Simulation summary

When the reaction Si2Cl6 → Si2Cl5* + Cl* on clean tungsten (110) surface (1.13 nm² cell) is calculated with r2SCAN+rVV10 (remark: this method missed its lab check on barriers), the ETS relative to the separated reactants is -0.71 eV.
We ran ωB97M-V//r2SCAN+rVV10 on the reaction [C5H7O2]* + Mo(MeCp)(CO)2(NO) → [C5H7O2]Mo(MeCp)(CO)(NO)* + CO (Mo(MeCp)(CO)2(NO) = dicarbonyl(methylcyclopentadienyl)(nitrosyl)molybdenum) at a full inhibitor layer of acetylacetone (enol) (bound by Hacac + OH* → C5H7O2* + H2O; 3.6 per nm²), less one molecule per cell, on amorphous Al2O3 with 7.2 OH per nm² (1.11 nm² cell) (remark: not checked against measurements; an unconfirmed saddle; one patch of a glass that a learned potential made; the slab has a lower form) and found that its ETS relative to the separated reactants is 1.45 eV and its activation energy from the adsorbed state is 2.19 eV.
When the reaction [C2H3O2]* + Ru(cymene)(chd) → [C2H3O2]Ru(cymene)* + chd (Ru(cymene)(chd) = (1,3-cyclohexadiene)(p-cymene)ruthenium) at a full inhibitor layer of acetic acid (bound by AcOH → C2H3O2* + ½ H2; 7.6 per nm²), less one molecule per cell, on clean ruthenium (0001) surface (1.57 nm² cell) is calculated with r2SCAN+rVV10 (remark: not checked against measurements; a spectator ligand has slipped on or left its metal; an unconfirmed saddle), the ETS relative to the separated reactants is 2.17 eV and the activation energy from the adsorbed state is 2.75 eV.
We ran r2SCAN+rVV10 on the reaction HfCpCl3 → C5H4Cl3Hf* + H* (by C-H scission; HfCpCl3 = trichloro(cyclopentadienyl)hafnium) on clean molybdenum (110) surface (1.12 nm² cell) (remark: this method missed its lab check on barriers; a lower path may exist; other bonds change too) and found that its ETS relative to the separated reactants is -2.80 eV.
When the reaction [C7H17NO2Si]H* + Ru(EtCp)2 → [C7H17NO2Si]Ru(EtCp)* + EtCpH (Ru(EtCp)2 = bis(ethylcyclopentadienyl)ruthenium) at a full inhibitor layer of (3-aminopropyl)triethoxysilane (bound by APTES + H* → SiC7H18NO2* + C2H6O; 1.4 per nm²), less one molecule per cell, on amorphous SiO2 with 4.1×10¹⁴ OH/cm² (1.45 nm² cell) is calculated with rev-vdW-DF2//r2SCAN+rVV10 (remark: not checked against measurements; an unconfirmed saddle; one patch of a glass that a learned potential made; the slab has a lower form), the ETS relative to the separated reactants is 1.84 eV and the activation energy from the adsorbed state is 2.92 eV.
When the reaction [C11H19O2]* + HfCp(NMe2)3 → NMe2* + [C11H19O2]Hf(C5H5)(NMe2)2 (HfCp(NMe2)3 = (cyclopentadienyl)tris(dimethylamido)hafnium) at a full inhibitor layer of 2,2,6,6-tetramethyl-3,5-heptanedione (enol) (bound by Hthd + NH2* → C11H19O2* + NH3; 1.7 per nm²), less one molecule per cell, on a-Si3N4 slab terminated by NH2 (4.3 nm⁻²) and NH (4.3 nm⁻²) (1.16 nm² cell) is calculated with optB88-vdW//r2SCAN+rVV10 (remark: not checked against measurements; from a constrained structure, not a true saddle; its edge-sharing tetrahedra may be unusually reactive; one patch of a glass that a learned potential made; the reference layer relaxed to a lower form; the slab has a lower form), the ETS relative to the separated reactants is 4.07 eV and the activation energy from the adsorbed state is 5.29 eV.
We ran ωB97M-V//r2SCAN+rVV10 on the reaction O-H* + HfCp(NMe2)3 → O-Hf(C5H5)(NMe2)2* + HNMe2 (HfCp(NMe2)3 = (cyclopentadienyl)tris(dimethylamido)hafnium) at a full inhibitor layer of pyrrole (bound by pyrrole + OH* → C4H4N* + H2O; 3.3 per nm²), less one molecule per cell, on amorphous HfO2 with 6.7 OH per nm² (1.19 nm² cell) (remark: not checked against measurements; an unconfirmed saddle; one patch of a glass that a learned potential made) and found that its ETS relative to the separated reactants is 0.03 eV, its activation energy from the adsorbed state is 1.53 eV and its inhibitor-induced shift in transition-state energy (inhibited minus uninhibited surface, each at its best site) is 1.84 eV.
When the reaction MoO2Cl2 → MoO2Cl* + Cl* at a full inhibitor layer of aniline (bound by aniline → C6H6N* + ½ H2; 4.5 per nm²), less one molecule per cell, on clean TiN(100) (1.78 nm² cell) is calculated with rev-vdW-DF2//r2SCAN+rVV10 (remark: not checked against measurements), the ETS relative to the separated reactants is -2.74 eV, the activation energy from the adsorbed state is 0.72 eV, the inhibitor-induced shift in transition-state energy (inhibited minus uninhibited surface, each at its best site) is 0.51 eV and the reaction energy to the adsorbed products, relative to the separated reactants is -2.74 eV.
When the reaction HfCp2Me2 → C12H15Hf* + H* (by C-H scission; HfCp2Me2 = bis(cyclopentadienyl)dimethylhafnium) on clean (001) surface of C54-TiSi2 (1.57 nm² cell) is calculated with optB88-vdW//r2SCAN+rVV10 (remark: r2SCAN+rVV10 missed its lab check on barriers; the slab has a lower form), the ETS relative to the separated reactants is -0.77 eV and the greatest barrier out of a local minimum on the reaction path is 0.86 eV.
When the etch step (*Si)GeBr3 + Br(g) → *Si• + GeBr4(g) (Br• breaking the last Ge-Si back bond, from the Ge side) on Si(111), with one H on each top Si atom (1.15 nm² cell) is calculated with HSE06-D3(BJ)//r2SCAN+rVV10 with a ωB97M-V cluster correction (remark: r2SCAN+rVV10 missed its lab check on barriers; a barrierless path may exist; semilocal DFT tends to lower or remove radicals' barriers; the saddle covers only a later part of the step; without the halogen atom's spin-orbit coupling), the transition state energy with respect to the separated reactants is 0.36 eV.
When the reaction Si-CH3 + H2O → Si-OH + CH4 of one molecule with one Si-CH3 bond in Si36N22C28H54 model of a-SiCN:H at 39 at% H (at one 1.87 Å bond picked as typical, with the attacked Si bonded to 1 H and 3 C, and the leaving C to 3 H and 1 Si at angles of 105°, 113° and 114° to the bond) is calculated with rev-vdW-DF2 on r2SCAN+rVV10 geometries (remark: barely checked against measurements; the glass is a bond-switching model; probably about 0.2 eV too low, to judge by coupled cluster on molecules), the saddle-point energy (isolated molecule + pristine glass taken as zero) is 1.95 eV and the transition-state energy above the molecule's lowest state beside the bond is 2.36 eV.
We ran r2SCAN on r2SCAN+rVV10 geometries on the reaction Si-N + HF → Si-F + H-N of one molecule with one Si-N bond in amorphous SiN:H containing 20 at.% hydrogen (modeled as Si44N62H26) (at one 1.78 Å bond picked for a low transition state, with the attacked Si bonded to 4 N, and the leaving N to 1 H and 2 Si at angles of 112° and 133° to the bond) (remark: barely checked against measurements; the glass is a bond-switching model; probably about 0.2 eV too low, to judge by coupled cluster on molecules; the highest of 2 saddles; the attacked bond doesn't fully break; a higher saddle may lie on the way) and found that its saddle-point energy (isolated molecule + pristine glass taken as zero) is -0.20 eV and its transition-state energy above the molecule's lowest state beside the bond is 0.25 eV.